First-principles data

Formula  Space group  Case  Functional  Remark  Result
SiH2Cl2 on Si-precovered (16.1 nm⁻²), Si-terminated CoSi2(111)  -  simulation cell of 1.12 nm² in the surface plane  r2SCAN+rVV10//rev-vdW-DF2  the same calculation in rev-vdW-DF2 missed its lab check on clean surfaces  adsorption energy ΔE_ads (exothermic negative) -0.34 eV; adsorption energy difference from the bare surface (positive if weaker) 0.03 eV
Sn on Se's site in free-standing monolayer 2H-WSe2  -  -  rev-vdW-DF2  not checked against measurements  formation energy when neutral (from α-Sn and solid Se) 2.87 eV
ionization of [Co(OH)(H2O)5]²⁺ in water to H⁺ and the conjugate base [Co(OH)2(H2O)4]⁺  -  -  ωB97M-V/SMD//B3LYP-D4 with 12 explicit outer waters plus a DLPNO-CCSD(T) correction found without them  the same calculation in ωB97M-V/SMD missed its lab check; the method's mean absolute error on like measurements is 1.9 log units; a large T1 diagnostic  acid dissociation constant (pKa) at 25 °C 5.5
MoO2Cl2* → MoOCl2* + O* on Mo(110) precovered with 8.0 Cl/nm²  -  simulation cell of 1.12 nm² in the surface plane  r2SCAN+rVV10//rev-vdW-DF2  the same calculation in rev-vdW-DF2 missed its lab check on clean surfaces' barriers; the saddle has no imaginary mode on a rigid slab; the layer rearranges into a higher form than its reference, and a lower one may exist  E_TS − E(gas-phase reactant) -1.08 eV; ΔE_a,app (covered − clean), with gas-phase reference states 4.13 eV
otherwise Cl-covered Ge(001) with a (2×1) reconstruction  -  reaction Ge2H6(g) → GeH3* + GeH3* (dissociative adsorption) at the two atoms of one dimer (bare Ge and bare Ge), 2.56 nm² slab cell  RPBE//r2SCAN+rVV10  r2SCAN+rVV10 missed its lab check on barriers; a lower path may exist  activation barrier relative to the adsorbed state 1.13 eV; apparent activation energy (TS relative to the separated reactants) 1.04 eV; barrier for the reverse reaction 1.99 eV
free pair of neutral helium and germanium atoms  -  most stable electronic state found, E = 0 for the dissociated atoms  scalar-relativistic r2SCAN  not checked against measurements  pair potential V(r) at r = 0.7 Å 54.11 eV; pair potential V(r) at r = 0.8 Å 32.82 eV; pair potential V(r) at r = 0.9 Å 20.10 eV; pair potential V(r) at r = 1 Å 12.49 eV; pair potential V(r) at r = 1.1 Å 7.880 eV; pair potential V(r) at r = 1.2 Å 5.060 eV
amorphous HfO2 with 6.7 OH per nm²  -  reaction O-H* + Hf(NMe2)4 → O-Hf(NMe2)3* + HNMe2 (Hf(NMe2)4 = tetrakis(dimethylamido)hafnium) at a full inhibitor layer of ethanethiol (bound by EtSH + OH* → C2H5S* + H2O; 3.3 per nm²), 1.19 nm² cell  rev-vdW-DF2//r2SCAN+rVV10  not checked against measurements; from a constrained structure, not a true saddle; one patch of a glass that a learned potential made  apparent barrier (transition state vs. separated reactants) 0.47 eV; activation energy from the adsorbed state 1.15 eV; shift of the transition-state energy by the inhibitor, inhibited less uninhibited surface, each at its best site 2.14 eV
gas-phase dissociative electron attachment e⁻ + ZnEt(OEt) → Zn(OEt)⁻ + C2H5  -  -  ωB97M-V//ωB97X-D3(BJ)  not checked against measurements  thermochemical threshold E_th(0 K) 1.26 eV
interfacial W in the Mo(110)/SiO2(0001) coincidence interface (crystalline SiO2, α-quartz structure, O-terminated)  -  interfacial solute density of one atom per 1.19 nm², 17:6 surface cells in coincidence at 4.7°, SiO2 side strained by -0.9% and -4.3%  GGA-PBEsol  not checked against measurements; an idealized interface, with no sites tried inside the SiO2; the partner has distorted  ΔE_seg for the most stable segregation site, bulk Mo substitutional reference (negative = attractive) -0.01 eV
a-SiO2 (4.1 OH/nm²)  -  tricarbonyl(trimethylenemethane)ruthenium adsorbed on a full inhibitor layer of butanoic acid (bound by nPrCOOH + OH* → C4H7O2* + H2O; 3.4 per nm²), less one molecule per cell,, surface cell area 1.45 nm², p = 10 Pa  transition-state theory on optB88-vdW//r2SCAN+rVV10  not checked against measurements; one patch of a glass that a learned potential made; the slab has a lower form; with estimated vibrations  log10 θ_eq of the intact molecule at 250 °C, neglecting reactions -6.8
wurtzite gallium nitride  #186  gallium-site magnesium (MgGa), energetically preferred configuration in each charge state  HSE06 hybrid DFT  not checked against measurements  ΔE_form at ε_vol = -1.5% (hydrostatic), q = -1, E_F at VBM 57 meV; ΔE_form at ε_vol = +1.5% (hydrostatic), q = -1, E_F at VBM -59 meV; formation energy at -2% (001) biaxial strain relative to the unstrained crystal, charge state -1, Fermi level at the valence band maximum 63 meV; formation energy at +2% (001) biaxial strain relative to the unstrained crystal, charge state -1, Fermi level at the valence band maximum -232 meV; ΔE_form (-1% strain, uniaxial stress ∥ [100], q = -1, E_F at VBM, most stable orientation) -25 meV; ΔE_form (+1% strain, uniaxial stress ∥ [100], q = -1, E_F at VBM, most stable orientation) -52 meV
gas-phase reaction C6H5NH2 + cyclo[CH2SiH2CH2SiH2] → C6H5NHSiH2CH2SiH2CH3  -  second reactant: a molecular model of a carbosilane ring of two Si; surface modeled: a low-k organosilicate  ωB97X-D3(BJ)  -  H–N bond distance (reacting bond, first reactant) 1.01 Å; H-N Mayer BO (reacting bond, reactant 1) 0.98; second reactant's reacting Si–C bond length 1.89 Å; Si-C Mayer BO (reacting bond, reactant 2) 1.03; Hirshfeld atomic charge of Si at the reaction center in reactant 2 0.34 e